{"formula": "10PbO·90TeO₂ glass", "xc": "r²SCAN", "remark": "a learned potential made the glass", "dielectric constant κ (static)": 25.0}
{"formula": "69.5In₂O₃·22ZnO·8.5SiO₂ glass", "xc": "r²SCAN", "remark": "a learned potential made the glass", "dielectric constant κ (static)": 14.9}
{"formula": "57.5La₂O₃·29.9SiO₂·12.6HfO₂ glass", "xc": "r²SCAN", "remark": "a learned potential made the glass", "dielectric constant κ (static)": 21.8}
{"formula": "21.2Nb₂O₅·15.8TiO₂·63TeO₂ glass", "xc": "r²SCAN", "remark": "a learned potential made the glass", "dielectric constant κ (static)": 26.2}
{"formula": "63ZrO₂·29SiO₂·8HfO₂ glass", "xc": "r²SCAN", "remark": "a learned potential made the glass", "dielectric constant κ (static)": 15.7}
{"formula": "amorphous Zr61Hf20Y19 oxynitride with 23% N", "xc": "r²SCAN", "remark": "a learned potential made the glass", "dielectric constant κ (static)": 23.7}
{"formula": "42.7Sc₂O₃·28.2Ta₂O₅·29.1HfO₂ glass", "xc": "r²SCAN", "remark": "a learned potential made the glass", "dielectric constant κ (static)": 20.4}
{"formula": "49.6Ta₂O₅·18.5Lu₂O₃·31.9SiO₂ glass", "xc": "r²SCAN", "remark": "a learned potential made the glass", "dielectric constant κ (static)": 12.7}